Computed values

RPBE gives a 3-atom Nb cluster on Co(0001) (lowest form found, unreacted with the surface) (remark: the same calculation in r2SCAN+rVV10 missed its lab check) a binding energy per atom against isolated adatoms (positive if bound) of 0.14 eV, an energy to detach one atom as an isolated adatom of 0.47 eV, an energy per atom relative to the bulk metal of 1.00 eV and a binding energy per atom against free atoms (positive if bound) of 5.38 eV.
HSE06 (relaxed in HSE06) + transition-state theory with r2SCAN prefactors predicts that interstitial H in amorphous In-Al-Zn oxide (In:Al:Zn = 3:1:2) (154-atom sample no. 3) (remark: a learned potential made the glass; the activation energy is too high, to judge by measurements on In-Ga-Zn oxides) has an activation energy of the defect's diffusivity (charge +1, 100 to 400 °C) of 1.43 eV and a log10 of the diffusivity's Arrhenius prefactor in cm²/s (charge +1, 100 to 400 °C) of -0.9.
r2SCAN gives B on N's site at the coherent twin boundary through the cations on (111) in ZrN (Fm-3m) a Bader charge of B (on the site nearest the fault plane) of -2.09 e, a distance from B to its nearest atom (on the site nearest the fault plane) of 2.277 Å, a Bader charge of B (far from the fault) of -2.15 e, a distance from B to its nearest atom (far from the fault) of 2.299 Å and a relaxation volume (far from the fault) of 4.7 Å³.
r2SCAN gives Mg substituting for Zn neighboring Si substituting for Zn in zincite (ZnO) (charge +2, Cs symmetry, local vibrational mode: the 9th highest of 9 found about its light atoms, in a phonon gap) (remark: further local modes may be missing) a share of the mode's kinetic energy (on an O 1.66 Å from the defect's Si, the highest in share of 3 such) of 0.27, a share of the mode's kinetic energy (on the defect's Mg) of 0.15, a share of the mode's kinetic energy (on an O 1.67 Å from the defect's Si) of 0.15, a share of the mode's kinetic energy (on an O 1.66 Å from the defect's Si, the 2nd highest in share of 3 such) of 0.11 and a share of the mode's kinetic energy (on an O 1.66 Å from the defect's Si, the 3rd highest in share of 3 such) of 0.04.
r2SCAN predicts that substitutional As on the Ga site near the As-terminated In₀.₅Ga₀.₅As(001) surface covered with Al₂O₃ (5.5 Å into the In₀.₅Ga₀.₅As from its upper (001) interface with Al₂O₃, arsenic-terminated (interface 1)) (remark: one site in one model; one charge is only metastable; the same calculation in HSE06 missed its lab check) has a transition level above valence band of In0.5Ga0.5As (+2/+1) of -0.17 eV.
r2SCAN gives vacancy-mediated Rh diffusion in W (Im3̄m, no. 229) (on the W sublattice, in a pair with one W vacancy) (remark: not checked against measurements) a migration barrier (in all three dimensions) of 1.85 eV, a top of the highest hop in which the guest moves (above the lowest guest-vacancy pair) of 1.21 eV and a solute-vacancy binding energy (positive if they attract) of 0.64 eV.
rev-vdW-DF2//r2SCAN+rVV10 gives the reaction O-HfCl3* + AcOH → O-HfCl2(OAc)* + HCl (co-reactant's ligand exchange; following O-H* + HfCl4 → O-HfCl3* + HCl; the grafted Hf is bonded to one O and one OH of the surface) on α-cristobalite SiO₂(101) with single silanols (one OH per surface Si) at 4.9 per nm² (slab model with a 1.63 nm² lateral cell) (remark: not checked against measurements) an adsorption energy before reaction (negative if bound) of -1.17 eV and a reaction energy (from the separated reactants to the separated products) of -0.31 eV.
B3LYP-D4/C-PCM gives the third intermediate along the aqueous, NH₃-aided hydrolysis pathway of silicon nitride, modeled as Si-N bond cleavage in the Si(NH₂)F₂-N(SiH₃)₂ cluster (3 further explicit waters, etchant at 1 mol/L, associative path; at this point: adduct) a Si-N distance (bond to the leaving group) of 1.740 Å, a Si-O distance (new bond) of 1.648 Å and an angle between the new bond and the bond to the leaving group of 125 degrees.
r2SCAN+rVV10//rev-vdW-DF2 gives the reaction Si3H8* → SiH3SiHSiH3* + H* on Ni/Si-terminated NiSi(111) precovered with 2.6 PF3 per nm² (1.16 nm² cell) (remark: the same calculation in rev-vdW-DF2 missed its lab check on clean surfaces' barriers) a reverse activation barrier from the separately adsorbed products of 1.65 eV.
TASK on r2SCAN+rVV10 geometries gives a shorted MFM stack of RuAl(110)/o-Hf₀.₅Zr₀.₅O₂(001) (Pca21)/RuAl(110) (8 cation planes thick, ordered alloy, CsCl-type RuAl strained to fit the film, abrupt single-domain model, polarization counted from cubic fluorite, with 1/2 H added for each outermost cation at its top interface, at the bottom electrode) (remark: the same calculation in r2SCAN+rVV10 missed its lab check; includes any change in the interface's bonding) a change in the electron barrier on polarization switching (pointing away from the electrode minus toward it) of -0.06 eV.
PBEsol predicts that Sc-vacancy-assisted migration of Sc-site Mg in cubic Sc₂O₃ (Ia3̄, no. 206) (path: the lowest for long-range travel, charge -4) (remark: the pair may not be bound; not checked against measurements) has a migration barrier of 2.30 eV.
r2SCAN predicts that NiSi₂ (Fm3̄m, no. 225) (fluorite phase, (111)[112̄] shear deformation with the remaining strain components free to relax) has a strain normal to the plane (at 1.4% shear strain) of 0.0 %, a strain normal to the plane (at 3.5% shear strain) of 0.0 %, a strain normal to the plane (at 7% shear strain) of 0.2 %, a strain normal to the plane (at 10.5% shear strain) of 0.4 %, a strain normal to the plane (at 14% shear strain) of 0.6 % and a strain normal to the plane (at 17.5% shear strain) of 0.9 %.